DFT results

Task: estimate the hybrid DFT (HSE06) result for Cs3 F6 Tb1 (Fm$\bar{3}$m).
Answer: calculated VBM–CBM gap 4.7 eV

Task: estimate the LMBJ result for CaIrO3-type aluminium oxide (at 6 gigapascals).
Answer: calculated VBM–CBM gap 6.8 eV
When Al2O3 (hR10, R-3c) at ambient pressure is measured, the band gap is 8.7 eV (ceramic, >99% purity).

Task: estimate the DFT (LDA) result for arsenopyrite-type iridium dinitride (+1% [010] uniaxial strain, lateral dimensions fixed).
Answer: calculated VBM–CBM gap 0.4 eV

Q: What does hybrid DFT (HSE06) give for In1 Mo3 O9 (P6mm) (ε_[0001] = +3.6%, uniaxial)?
A: The calculated VBM–CBM gap is 0.0 eV.

Task: estimate the GLLB-SC result for C1 N1 Na1 O1 (R3m) (at 8 gigapascals).
Answer: calculated VBM–CBM gap 8.0 eV

Q: What does DD-RSH-CAM give for orthorhombic zinc silicon nitride (Pna2$_1$) (+3.6% shear, axes [100] and [010])?
A: The calculated VBM–CBM gap is 5.5 eV.

Task: estimate the hybrid DFT (HSE06) result for ZrO2 (Pca21).
Answer: calculated VBM–CBM gap 5.5 eV
As measured, ZrO2 (phase not stated) has a band gap of 5.8 eV (gate oxide).

Task: estimate the DFT (LDA) result for Ga1 Pt1 Ti1 (P6$_3$/mmc).
Answer: calculated VBM–CBM gap 0.0 eV